Simulation summary

## Cs<sub>2</sub>BaPa<sub>2</sub>O<sub>7</sub> (I4/mmm, tetragonal)
HSE06 results
computed smallest direct band-gap energy E<sub>g</sub>,dir: 4.89 eV

## ordered Cs<sub>0.5</sub>K<sub>0.5</sub>I (R-3m, rhombohedral)
HSE06 results
computed bandgap energy: 4.9 eV

## ReFeB (Pnma, orthorhombic)
GGA-PBE results
V/N: 10 Å³/atom

## As<sub>2</sub>S (P2<sub>1</sub>/m, monoclinic)
r²SCAN+rVV10 results
density: 4.18 g cm⁻³
decomposition energy ΔE<sub>d</sub> (compound minus competing phases): 63 meV per atom
atomization energy per atom: 3.11 eV/atom

## ScZrSiP (Cmcm, orthorhombic)
r²SCAN results
density: 4.39 g cm⁻³
decomposition energy ΔE<sub>d</sub> (compound minus competing phases): 69 meV per atom
atomization energy per atom: 5.71 eV/atom
density of states at the Fermi level: 0.38 per eV per atom

## chalcopyrite ZnSiAs<sub>2</sub>
r²SCAN, on the structure from r²SCANh results
optical relative permittivity at the r²SCAN level: 10.96
observed: electronic permittivity = 10.475 (along c)

## Ba<sub>3</sub>Sr<sub>6</sub>Pd (P-1, triclinic)
r²SCAN results
magnetization M: 0.0 Bohr magnetons per atom

## IrGe (P63/mmc)
r²SCAN results
magnetization M: 0.0 Bohr magnetons per atom